DFT results

alpha-cristobalite SiO<sub>2</sub> (101) surface, single silanol coverage 4.9 /nm², reaction O-WF5* + AlEt3 → O-WEtF4* + AlEt2F (ligand swap with a co-reactant; following O-H* + WF6 → O-WF5* + HF; the grafted W is bonded to one O of the surface), surface supercell of 1.63 nm² by r2SCAN+rVV10 -> length of the new W-C bond in the product 2.11 Å